## a-In–Ga–Zn–O with cation ratio In:Ga:Zn = 2:1:1, In atom (bonded to 5 O; 3.22 Å from the defect) at interstitial H (charge -1; as H on metal; nearest metals Zn at 1.6 Å, In at 1.8 Å, In at 3.2 Å, In at 3.4 Å and Ga at 3.5 Å)
DFT-r2SCAN results
remark: such values missed their lab check, which had only other elements; a learned potential made the glass; usually not the lowest form at this charge; includes a lasting rearrangement of the glass
¹¹⁵In C_Q: -216 MHz
asymmetry parameter of the nuclear quadrupole interaction: 0.80

## amorphous InGaZnO4 (cooled at 3 K/ps), In atom (bonded to 5 O; 3.41 Å from the defect) at an O vacancy holding two H (charge 0; as two H on metals; the missing O was bonded to 3 Ga; nearest metals Ga at 1.6 Å, Ga at 2.1 Å, Ga at 2.8 Å, Ga at 2.9 Å and Zn at 3.3 Å)
HSE06 on r2SCAN geometries results
remark: such values missed their lab check, which had only other elements; a learned potential made the glass; includes a lasting rearrangement of the glass
¹¹⁵In C_Q: -253 MHz

## amorphous In-Ga-Zn oxide (In:Ga:Zn = 4:1:1), In atom (with a share of the trapped electrons; neighbours O at 2.14, 2.24, 2.27 and 2.31 Å; nearest metal Zn at 2.80 Å; 2.67 Å from the defect) at interstitial H (charge -1; as a hydroxyl; nearest metals In at 2.3 Å, Zn at 2.4 Å, In at 2.5 Å, Zn at 2.5 Å and In at 2.7 Å)
DFT-r2SCAN results
remark: such values missed their lab check, which had only other elements; a learned potential made the glass; it may ionize in a larger cell; metals trap two of the electrons, and in HSE06 such forms are almost never as stable as charge +1; the sign means little, as η is near 1
¹¹⁵In C_Q: 223 MHz
asymmetry parameter of the nuclear quadrupole interaction: 0.92

## amorphous In$_{2}$O$_{3}$, In atom (bonded to 5 O; 2.63 Å from the defect) at interstitial H (charge +1; as a hydroxyl; nearest metals In at 2.6 Å, In at 2.6 Å, In at 2.6 Å, In at 3.1 Å and In at 3.5 Å)
DFT-r2SCAN results
remark: such values missed their lab check, which had only other elements; a learned potential made the glass
¹¹⁵In C_Q: 205 MHz
asymmetry parameter of the nuclear quadrupole interaction: 0.62

## a-In–Ga–Zn–O with cation ratio In:Ga:Zn = 10:1:1, In atom (bonded to 6 O; to 5 O without the defect; 3.35 Å from the defect) at an O vacancy holding one H (charge +1; as H on metal; the missing O was bonded to 3 In; nearest metals In at 1.9 Å, In at 2.2 Å, In at 2.8 Å, In at 3.3 Å and In at 3.6 Å)
DFT-r2SCAN results
remark: such values missed their lab check, which had only other elements; a learned potential made the glass
¹¹⁵In C_Q: 138 MHz
asymmetry parameter of the nuclear quadrupole interaction: 0.82

## amorphous In-Zn-O with In:Zn = 1:3, In atom (bonded to 5 O and 1 H; to 6 O without the defect; 2.08 Å from the defect) at an O vacancy holding two H (charge 0; as two H on metals; the missing O was bonded to 3 In and 1 Zn; nearest metals In at 2.1 Å, Zn at 2.1 Å, In at 2.2 Å, In at 2.6 Å and Zn at 2.9 Å)
DFT-r2SCAN results
remark: such values missed their lab check, which had only other elements; a learned potential made the glass
¹¹⁵In C_Q: 208 MHz
asymmetry parameter of the nuclear quadrupole interaction: 0.32

## amorphous In-Ga-Zn oxide (In:Ga:Zn = 1:1:2), In atom (bonded to 6 O; 3.88 Å from the defect) at interstitial H (charge -1; as H on metal; nearest metals Zn at 1.7 Å, Zn at 1.7 Å, Zn at 2.7 Å, In at 2.9 Å and Zn at 3.0 Å)
HSE06 on r2SCAN geometries results
remark: such values missed their lab check, which had only other elements; a learned potential made the glass; usually not the lowest form at this charge
¹¹⁵In C_Q: 243 MHz

## a-In–Ga–Zn–O with cation ratio In:Ga:Zn = 4:2:3, In atom (bonded to 6 O; 2.70 Å from the defect) at interstitial H (charge +1; as a hydroxyl; nearest metals Zn at 2.4 Å, In at 2.4 Å, In at 2.7 Å, In at 2.8 Å and In at 3.0 Å)
DFT-r2SCAN results
remark: such values missed their lab check, which had only other elements; a learned potential made the glass; the sign means little, as η is near 1
¹¹⁵In C_Q: -197 MHz
asymmetry parameter of the nuclear quadrupole interaction: 0.95

## amorphous In-Ga-O with In:Ga = 1:1, In atom (bonded to 6 O at 2.02 to 2.61 Å), defect-free, quenched sample 3
r2SCAN with semicore states results
remark: such values missed their lab check, which had only other elements; a learned potential made the glass
¹¹⁵In C_Q: -333 MHz

## a-In–Ga–Zn–O with cation ratio In:Ga:Zn = 3:1:2, In atom (bonded to 6 O; 3.86 Å from the defect) at an O vacancy holding one H (charge +1; as H on metal; the missing O was bonded to 3 In; nearest metals In at 2.0 Å, In at 2.0 Å, In at 2.2 Å, Ga at 3.5 Å and Zn at 3.7 Å)
LAK on r2SCAN geometries results
remark: such values missed their lab check, which had only other elements; a learned potential made the glass; the sign means little, as η is near 1
¹¹⁵In C_Q: -167 MHz

## a-In–Ga–Zn–O with cation ratio In:Ga:Zn = 2:3:1, In atom (bonded to 6 O; 3.04 Å from the defect) at interstitial H (charge -1; as a hydroxyl; nearest metals Zn at 2.5 Å, Ga at 2.6 Å, In at 2.8 Å, In at 2.9 Å and In at 3.0 Å)
HSE06 on r2SCAN geometries results
remark: such values missed their lab check, which had only other elements; a learned potential made the glass; metals trap two of the electrons, and in HSE06 such forms are almost never as stable as charge +1; includes a lasting rearrangement of the glass
¹¹⁵In C_Q: -207 MHz

## a-In–Ga–Zn–O with cation ratio In:Ga:Zn = 3:1:1, In atom (bonded to 6 O; 3.23 Å from the defect) at interstitial H (charge -1; as H on metal; nearest metals In at 1.9 Å, In at 2.0 Å, In at 2.7 Å, Zn at 2.9 Å and In at 3.2 Å)
HSE06 on r2SCAN geometries results
remark: such values missed their lab check, which had only other elements; a learned potential made the glass; usually not the lowest form at this charge; includes a lasting rearrangement of the glass
¹¹⁵In C_Q: 345 MHz